| Crystal | System | Theory | Remark | Result |
|---|---|---|---|---|
| O3 adsorbed on Ru(10-15) | - | r2SCAN+rVV10//rev-vdW-DF2 | the same calculation in rev-vdW-DF2 missed its lab check; some starts fell apart, so it may be short-lived | adsorption energy ΔE_ads (exothermic negative) -4.37 eV; formation energy relative to H2O(g) and H2(g) 4.88 eV |
| NH3 adsorbed on α-cristobalite SiO2(101) with 4.9 Cl per nm² | coverage 0.61 per nm², intact | RPBE-D3//r2SCAN+rVV10 | not checked against measurements | adsorbate binding energy Eb (more negative = stronger binding) -0.22 eV |
| MoO2Cl2 on fluorinated m-HfO2(001) (7.6 bridging F/nm²) | coverage 0.95 × 10¹⁴ cm⁻², molecular state | r2SCAN+rVV10 | not checked against measurements; partly dissociated, with a bond stretched by over 18%; one of several forms of this termination; the surface is metastable, as it has a lower form | adsorbate binding energy Eb (more negative = stronger binding) -2.22 eV |
| atomic Cl adsorbed on Si(111), with one Cl on each top Si atom | areal density of adsorbates: 0.87 nm⁻² | HSE06-D3//r2SCAN+rVV10 | not checked against measurements; a bond of the surface opens | adsorbate binding energy Eb (more negative = stronger binding) -0.36 eV; adsorption energy with respect to 1/2 Cl2(g) 0.96 eV |
| AlMe3 adsorbed on hydroxylated α-Al2O3(1-102), with 4.1 terminal OH and 4.1 bridging OH per nm² | coverage 0.82 × 10¹⁴ cm⁻², molecular state | ωB97M-V//r2SCAN+rVV10 | not checked against measurements; counts from the monomer, though the vapour can be largely dimers; at best metastable, as a reacted form is lower in r2SCAN+rVV10 | adsorbate binding energy Eb (more negative = stronger binding) -1.88 eV |
| Mo((CH3)3CN)2(N(CH3)2)2 adsorbed on Mo(110) | - | optB88-vdW//rev-vdW-DF2 | the same calculation in rev-vdW-DF2 missed its lab check | adsorption energy ΔE_ads (exothermic negative) -4.69 eV; ΔE_form (ref. Mo(s), CH4(g), NH3(g), H2(g)) 5.44 eV |